DFT results

Na2LiInBrCl5 in P1, #1 was studied in GGA-PBEsol, where its cell volume per atom equals 25.8 Å³/atom.
Within MACE-MPA-0 (machine-learned potential), BaCaIr2Ge6 in Amm2, #38 (under 9 GPa) is found to have a lowest zone-center optical phonon frequency (negative if imaginary) of 80.29 cm^-1.